crystal  space group  system  theory  calculated VBM–CBM gap [eV]
Cu3Mn  Pmmm  under biaxial strain of +3% in the (001) plane, other dimensions fixed  GGA-PBEsol  0.00
carbon dioxide (CO2)  P6222  -  HSE06@PBE  8.50